Computed values

formula  case  theory  remark  ETS relative to the separated reactants [eV]  activation energy from the adsorbed state [eV]  shift of the transition-state energy by the inhibitor, inhibited less uninhibited surface, each at its best site [eV]
non-crystalline SiO2 with 4.1 surface OH groups per square nanometer  reaction O-H* + Ru(EtCp)(dmpd) → O-Ru(EtCp)* + Hdmpd (Ru(EtCp)(dmpd) = (2,4-dimethylpentadienyl)(ethylcyclopentadienyl)ruthenium) at a full inhibitor layer of (dimethylamino)trimethylsilane (bound by SiMe3(NMe2) + H* → SiC3H9* + C2H7N; 2.8 per nm²), 1.45 nm² surface unit cell  ωB97M-V//r2SCAN+rVV10  not checked against measurements; from a constrained structure, not a true saddle; one patch of a glass that a learned potential made; the slab has a lower form  2.03  2.78  2.49